DFT results

## the reaction CHCO* → CHC* + O* on Ru(10-11)
harmonic transition-state theory on rev-vdW-DF2 results
remark: this method missed its lab check on barriers
200 °C forward rate constant, log10(k/s⁻¹): 4.8
300 °C forward rate constant, log10(k/s⁻¹): 6.2
400 °C forward rate constant, log10(k/s⁻¹): 7.2
log10 of the reverse rate coefficient in s⁻¹ per surface site at 300 °C, for unit coverages of the reacting species: -2.3

## dissociation of adsorbed CH₂CHCHCH into adsorbed CHCHCHCH and H on Mo(110)
harmonic transition-state theory on RPBE//rev-vdW-DF2 results
200 °C forward rate constant, log10(k/s⁻¹): 10.8
300 °C forward rate constant, log10(k/s⁻¹): 11.3
400 °C forward rate constant, log10(k/s⁻¹): 11.6
log10 of the reverse rate coefficient in s⁻¹ per surface site at 300 °C, for unit coverages of the reacting species: 5.1